When an O atom (bonded to 3 Ga; 3.82 Å from the defect) at an O vacancy (charge 0; the missing O was bonded to 2 In and 1 Zn; nearest metals In at 1.8 Å, In at 1.8 Å, Zn at 2.9 Å, Zn at 3.4 Å and Ga at 3.6 Å) in amorphous form of InGaZnO4 is calculated with LAK on r²SCAN geometries (remark: such values missed their lab check; a learned potential made the glass), the ¹⁷O QCC (C_Q) is 5.40 MHz.